Calculated properties

Calculations on D024 Pd<sub>3</sub>Ti(0001) (6.8 Å film) with DFT-PBE yield a near-Fermi-level density of states (DOS, window half-width ≈ 0.2 eV) of 0.496 states/eV per atom. Calculations on L10 NiCo with DFT-PBEsol yield a near-Fermi-level density of states (DOS, window half-width ≈ 0.2 eV) of 1.120 states/eV per atom, a ⟨v<sub>F</sub>⟩ of 3.264 10⁵ m/s, a spin polarization P close to the Fermi level of -72.83 % and a largest local spin magnetic moment μ<sub>spin</sub> of 1.672 μ_B. In experiments on NiCo (Fm-3m), the ordered moment is 1.8 μB (for Co, neutron diffraction). With DFT-PBEsol, we obtain for RuSc<sub>3</sub>C<sub>4</sub>(100) in Immm (8.2 Å film) a near-Fermi-level density of states (DOS, window half-width ≈ 0.2 eV) of 0.589 states/eV per atom. Calculations on L12 Pd<sub>3</sub>La(111) (4.8 Å film) with DFT-r2SCAN yield a near-Fermi-level density of states (DOS, window half-width ≈ 0.2 eV) of 0.305 states/eV per atom. With PBE+D3(BJ), we obtain for a two-dimensional crystal of 1T-PtSe<sub>2</sub> in P-3m1 (5 layers) a near-Fermi-level density of states (DOS, window half-width ≈ 0.2 eV) of 0.203 states/eV per atom. With DFT-PBEsol, we obtain for AcH<sub>2</sub> in Fm-3m a near-Fermi-level density of states (DOS, window half-width ≈ 0.2 eV) of 0.300 states/eV per atom and a ⟨v<sub>F</sub>⟩ of 5.697 10⁵ m/s. With DFT-PBE, we obtain for Zr<sub>6</sub>CN<sub>5</sub>(100) in C2/m (14.7 Å film) (remark: doubtful: the k-mesh, or the interpolation on it, may be too coarse) a near-Fermi-level density of states (DOS, window half-width ≈ 0.2 eV) of 0.393 states/eV per atom. Calculations on PdNbSi(001) in Pnma (14.8 Å film) with DFT-PBE yield a near-Fermi-level density of states (DOS, window half-width ≈ 0.2 eV) of 0.659 states/eV per atom.